Computed values

Compound & Symmetry & Method & Incompressibility [GPa] \\
\hline
V2NbC3 & P-3m1 & MACE-MPA-0 (machine-learned potential) & 322 \\
trigonal ordered CdS0.5Se0.5 & P3m1 & PET-MAD-S 1.6 (machine-learned potential) & 54 \\